Computed values

Formula; Case; Functional; Remark; Share of the named motion in the band [%]
α-cristobalite SiO2(101) slab bearing 4.9 single silanols (≡Si-OH) per square nanometer of surface; "band of the Hf-N stretch of NH2 bonded to Hf and N (mixed with the skeletal bend at NH bonded to Hf and N; one mode per cell) at the reacting site after the step O-HfCl3* + N2H4 → O-HfCl2(NHNH2)* + HCl (earlier: HfCl4 binds at O-H and loses Cl as HCl), 1.6 nm² cell"; r2SCAN+rVV10; "the product may have lower forms; less sure, as it couples to atoms that were held"; 53
silicon (100)-(2×1) surface with one NH2 group and one hydrogen atom per dimer and the groups lined up on one side of the row; "band of the rock of CH3 bonded to Si (the highest in wavenumber of 3 such; 3 modes per cell) at the reacting site after the step N-H* + SiMe3(NMe2) → N-SiMe3* + HNMe2, 1.2 nm² cell"; r2SCAN+rVV10; the product may have lower forms; 71
hydroxyl-terminated α-Al2O3(0001) (15.3 μ-OH/nm²); "band of the bend of CH bonded to two C (mixed with the bend of CH bonded to two C and Hf; the 7th highest in wavenumber of 7 such; 2 modes per cell) at the reacting site after the step O-H* + Hf(MeCp)2Me(OMe) → O-Hf(MeCp)2(OMe)* + CH4, 1.4 nm² cell"; r2SCAN+rVV10; the product may have lower forms; 26